1. tetragonal intermetallic Ti3Cu [P4/mmm, #123], neutral Ti vacancy (VTi) (next to 12 Ti), supercell size: 32 atoms: r2SCAN (remark: doubtful: the average over energy may be far from the value at the Fermi level itself, and can even change the other way) electronic density of states near the Fermi level (within about 0.4 eV) 1.096 states/eV per atom
2. FeRhNi2 [I4/mmm], (100) surface, 7.1 Å film: PBEsol surface energy γ 2.63 J m-2
3. monoclinic intermetallic Mg15Rh3CuHg2 [C2/m, #12]: r2SCAN electronic density of states near the Fermi level (within about 0.4 eV) 0.413 states/eV per atom, frequency of the highest optical mode at Γ in the computed cell 328.7 cm-1, excess enthalpy over a mechanical mixture of P4/mmm Mg5RhCu and P4/mmm Mg5RhHg 2.904 meV atom⁻¹
4. tetragonal intermetallic Ir3InAl2 [P4/mmm, #123]: r2SCAN+rVV10 electronic density of states near the Fermi level (within about 0.2 eV) 0.275 states/eV per atom
5. trigonal intermetallic Rh2NiZn3 [P-3m1, #164], Ga at the Zn position (GaZn) (next to 1 Ni, 7 Rh and 6 Zn), 1 in every 18 substituted: r2SCAN+rVV10 electronic density of states near the Fermi level (within about 0.4 eV) 0.381 states/eV per atom
6. hexagonal scandium indium tin carbide Sc4InSnC2 (11-20) surface [P-6m2, #187], 6.6 Å slab: r2SCAN+SOC (remark: doubtful: it includes the strain energy of another functional's geometry) surface energy γ 1.46 J m-2
7. monoclinic TaW3S4Se4 [Pm, #6], Bi at the W position (BiW) (site 3 of 3), 1 in every 6 substituted: r2SCAN+D3(BJ) energy of substitution 5.23 eV
8. orthorhombic strontium titanium trioxide [Imma, #74], N at the O position (NO) (5-fold site), N doping level: 4.17%: evGW@r2SCAN calculated width of the largest electronic gap close to EF 1.820 eV, calculated highest occupied to lowest unoccupied eigenvalue gap 1.615 eV; vs measured: undoped SrTiO3 (cubic perovskite): band gap = 3.3 eV (stated as direct at zone centre)
9. trigonal lithium barium oxide Li2BaO2 [P-3m1, #164]: rigid-ion Morse (force field) stiffness matrix element C44 43.43 GPa, Poisson's ratio (Voigt–Reuss–Hill average) 0.295, polycrystalline P-wave velocity 4.859 km s⁻¹, S-wave velocity of the polycrystalline material 2.620 km s⁻¹, Debye temperature from elastic constants 369.6 K
10. tetragonal scandium titanium manganese silicide Sc2TiMnSi2 [P-4m2, #115]: r2SCAN (remark: doubtful) electronic density of states near the Fermi level (within about 0.4 eV) 0.602 states/eV per atom, spin polarization near the Fermi level -18.17 %, largest atomic spin magnetic moment 3.162 μ_B
11. cubic intermetallic CaTl3 (311) surface [Pm-3m, #221], 5.7 Å slab: HSE06 calculated energy gap 0.00 eV; vs measured: bulk CaTl3 (Pm-3m): band gap = 0 eV (a metal, no gap)
12. monoclinic copper zirconium telluride Cu2ZrTe3 [C2/m, #12], Bi at the Te position (BiTe) (next to 2 Cu and 2 Zr), 1 in every 12 substituted: r2SCAN+SOC (remark: doubtful: it includes the strain energy of another functional's geometry) energy of substitution 1.69 eV
13. hexagonal V5BGe3 [P63/mcm, #193], Pb at the Ge position (Pb_Ge), Pb doping level: 16.7%: r2SCAN+SOC electronic density of states near the Fermi level (within about 0.4 eV) 0.731 states/eV per atom
14. orthorhombic intermetallic Ta2Nb6Co [Immm, #71]: r2SCAN electronic density of states near the Fermi level (within about 0.4 eV) 0.960 states/eV per atom, excess enthalpy over a mechanical mixture of I4/mmm Ta8Co and I4/mmm Nb8Co 10.02 meV atom⁻¹
15. trigonal calcium lanthanum aluminum silicide CaLaAl2Si2 [P-3m1, #164], Zr at the Ca position (ZrCa), 1 in every 4 substituted: PET-OMAD-S (machine-learned potential) energy of substitution 0.08 eV
16. CuIn2Sn2 [C2/c], neutral Sn interstitial, 30-atom cell: HISS electronic density of states near the Fermi level (within about 0.4 eV) 0.350 states/eV per atom